Computed values

Task: estimate the rev-vdW-DF2 result for the reaction RuO(dmpd)* → RuO* + dmpd* on Ru(0001) (dmpd: 2,4-dimethylpentadienyl) (remark: close to its periodic image, so may depend on the cell's size; the barrier may be far too high, as the path may not begin at the reactant's lowest pose; the saddle is mainly another motion than the bond's breaking).
Answer: breaking Ru-C bond distance at the TS 3.67 angstrom, magnitude of the imaginary frequency at the transition state in the rigid-slab approximation 105 1/cm, Q_ads^TS (Bader, net) -1.07 e and ZPE correction to E_a,fwd -0.02 eV